Calculated properties

Within rev-vdW-DF2, an ordered monolayer of C6H6O (R-OH → RO* + H*, R = phenyl, H* on a surface anion) on clean rutile TiO2(110) slab (5.23 molecules per nm², 2 per cell) (remark: sensitive to the slab's thickness; not every molecule is bonded to the surface; protons moved, so the layer isn't quite the equation's product) is found to have a mean number of surface anchoring bonds of 0.5 per molecule and a distance from the adsorbed molecule's O to the surface Ti it is bonded to of 1.80 Å.
An ordered monolayer of the alkyne C8H6 (R-C≡CH → RCC* + ½ H2, R = phenyl) on adsorbate-free Ni(111) surface (3.85 molecules per nm², 2 per cell) was studied in rev-vdW-DF2, where its mean number of surface anchoring bonds equals 6 per molecule and its average C–Ni bond length (molecule–surface) equals 2.00 Å.